{"compound": "amorphous InGaZnO4 (cooled at 3 K/ps)", "system": "In atom (bonded to 6 O; 2.68 Å from the defect) at interstitial H (charge +1; as a hydroxyl; nearest metals Ga at 2.5 Å, Ga at 2.5 Å, In at 2.7 Å, In at 2.7 Å and In at 3.0 Å)", "method": "LAK on r2SCAN geometries", "remark": "such values missed their lab check, which had only other elements; a learned potential made the glass; the sign means little, as η is near 1", "quadrupole coupling C_Q of ¹¹⁵In [MHz]": 245}